When the iron titanium oxide FeTi3O8 [Cmmm] is calculated with r²SCAN+U, the D_calc is 4.36 g/cm3.
When Se8IBr [P1] is calculated with rev-vdW-DF2, the D_calc is 5.08 g/cm3 and the E_hull (compound itself excluded from the hull) is 15 meV per atom.
When the lithium manganese chloride Li2MnCl4 [Imma] is calculated with r²SCAN+U+rVV10, the D_calc is 2.48 g/cm3 and the E_hull (compound itself excluded from the hull) is 0 meV per atom.
When Eu2RhPd [Amm2] is calculated with DFT-PBE, the D_calc is 8.87 g/cm3, the E_hull (compound itself excluded from the hull) is 53 meV per atom, the atomization energy per atom is 3.86 eV atom⁻¹ and the DOS at EF is 2.51 per eV per atom.
When the rubidium titanium fluoride RbTiF5 [Imma] is calculated with DFT (r2SCAN), the D_calc is 3.30 g/cm3, the E_hull (compound itself excluded from the hull) is 7 meV per atom and the atomization energy per atom is 5.00 eV atom⁻¹.
When the magnesium manganese chromium selenide MgMn2Cr2Se6 [R-3] is calculated with DFT (r2SCAN), the D_calc is 5.27 g/cm3, the E_hull (compound itself excluded from the hull) is 78 meV per atom and the atomization energy per atom is 3.69 eV atom⁻¹.
When the potassium technetium copper hydride KTcCuH9 [Amm2] is calculated with DFT (r2SCAN), the D_calc is 3.12 g/cm3 and the atomization energy per atom is 2.77 eV atom⁻¹.
When the rubidium aluminum oxide RbAlO2 [Cmce] is calculated with DFT-PBE, the D_calc is 3.44 g/cm3 and the atomization energy per atom is 5.10 eV atom⁻¹.
When LiCu3Be2 [C2221] (no spin) is calculated with DFT (r2SCAN), the D_calc is 5.52 g/cm3, the atomization energy per atom is 3.50 eV atom⁻¹ and the DOS at EF is 0.32 per eV per atom.
When the K-Pd-Sn compound K4PdSn4 [C2/c] is calculated with DFT (r2SCAN), the D_calc is 3.85 g/cm3, the E_hull (compound itself excluded from the hull) is -19 meV per atom and the atomization energy per atom is 2.70 eV atom⁻¹.
When the silver aluminum telluride AgAlTe2 [P-4m2] is calculated with DFT (r2SCAN), the D_calc is 5.27 g/cm3, the E_hull (compound itself excluded from the hull) is 30 meV per atom and the atomization energy per atom is 3.16 eV atom⁻¹.
We ran DFT (r2SCAN) on Hf2SnO6 [Pnnm] and found that its D_calc is 8.49 g/cm3, its E_hull (compound itself excluded from the hull) is 30 meV per atom and its atomization energy per atom is 6.80 eV atom⁻¹.
When the lithium molybdenum oxide Li2Mo2O7 [C2] is calculated with DFT (r2SCAN), the D_calc is 2.43 g/cm3, the E_hull (compound itself excluded from the hull) is 43 meV per atom and the atomization energy per atom is 5.31 eV atom⁻¹.
When the strontium iron oxide Sr2FeO4 [C2/m] is calculated with r²SCAN+U, the D_calc is 4.40 g/cm3 and the E_hull (compound itself excluded from the hull) is 205 meV per atom.
When La3Au3As4 [I-43d] is calculated with r²SCAN+rVV10, the D_calc is 9.27 g/cm3, the E_hull (compound itself excluded from the hull) is 53 meV per atom and the atomization energy per atom is 4.70 eV atom⁻¹.
When NiF3 [Fm-3m] is calculated with r²SCAN+U, the D_calc is 3.71 g/cm3.
We ran DFT (r2SCAN) on the cesium manganese chloride CsMnCl4 [R-3] and found that its D_calc is 3.04 g/cm3, its E_hull (compound itself excluded from the hull) is 24 meV per atom and its atomization energy per atom is 3.23 eV atom⁻¹.
When NaClF2 [C2/m] is calculated with DFT (r2SCAN), the D_calc is 2.48 g/cm3 and the atomization energy per atom is 2.77 eV atom⁻¹.
When the lutetium copper sulfide LuCu3S4 [R3m] is calculated with DFT (r2SCAN), the D_calc is 5.69 g/cm3, the atomization energy per atom is 4.27 eV atom⁻¹ and the DOS at EF is 0.356 per eV per atom.
When LuIrB2O6 [R-3] is calculated with DFT (r2SCAN), the D_calc is 7.85 g/cm3, the E_hull (compound itself excluded from the hull) is 87 meV per atom and the atomization energy per atom is 6.53 eV atom⁻¹.
When the manganese copper germanide MnCuGe [Pnma] is calculated with DFT (r2SCAN), the D_calc is 7.47 g/cm3, the atomization energy per atom is 3.78 eV atom⁻¹ and the DOS at EF is 0.33 per eV per atom.
We ran DFT (r2SCAN) on the Nb-Fe-Al compound NbFe6Al6 [Immm] and found that its D_calc is 5.62 g/cm3, its atomization energy per atom is 4.58 eV atom⁻¹ and its DOS at EF is 0.589 per eV per atom.
We ran DFT (r2SCAN) on the potassium lithium antimonide KLi2Sb [Fm-3m] and found that its D_calc is 3.11 g/cm3, its E_hull (compound itself excluded from the hull) is 72 meV per atom and its atomization energy per atom is 2.26 eV atom⁻¹.
When La3TiVN6 [I4mm] (no spin) is calculated with DFT-PBE, the D_calc is 6.33 g/cm3, the atomization energy per atom is 6.36 eV atom⁻¹ and the DOS at EF is 0.12 per eV per atom.
When the potassium vanadium molybdenum oxide KVMoO6 [P2_1] is calculated with r²SCAN+rVV10, the D_calc is 3.87 g/cm3, the E_hull (compound itself excluded from the hull) is 2 meV per atom and the atomization energy per atom is 5.59 eV atom⁻¹.
We ran DFT (r2SCAN) on the vanadium iron osmium silicide V4FeOsSi2 [Pm] (no spin) and found that its D_calc is 8.50 g/cm3, its atomization energy per atom is 5.57 eV atom⁻¹ and its DOS at EF is 0.60 per eV per atom.
We ran DFT (r2SCAN) on CoVAsTe [P3m1] and found that its D_calc is 7.29 g/cm3, its E_hull (compound itself excluded from the hull) is 149 meV per atom, its atomization energy per atom is 3.92 eV atom⁻¹ and its DOS at EF is 0.57 per eV per atom.
We ran r²SCAN+rVV10 on the potassium arsenide KAs2 [C2/m] and found that its D_calc is 3.66 g/cm3, its E_hull (compound itself excluded from the hull) is 10 meV per atom and its atomization energy per atom is 2.81 eV atom⁻¹.
We ran DFT (r2SCAN) on Mn2CuPbAgTe4 [Cmc2_1] and found that its D_calc is 6.20 g/cm3, its E_hull (compound itself excluded from the hull) is 88 meV per atom and its atomization energy per atom is 3.11 eV atom⁻¹.
When Si2H6Te [Pmn21] is calculated with r²SCAN+D4, the D_calc is 2.09 g/cm3.
When the Sc-Ti-Ni-Sn compound ScTiNi2Sn [P4/mbm] is calculated with DFT (r2SCAN), the D_calc is 6.88 g/cm3, the atomization energy per atom is 4.82 eV atom⁻¹ and the DOS at EF is 0.548 per eV per atom.
When BeHF [C2/m] is calculated with r²SCAN+rVV10, the D_calc is 1.60 g/cm3 and the atomization energy per atom is 4.10 eV atom⁻¹.